According to PBEsol+DMFT, V5Tl [Cmmm] has a maximum PM-phase persistent d-shell moment of 0.387 μB, a largest instantaneous d-shell moment m_inst of 2.002 μB and a mass enhancement factor of 1.343.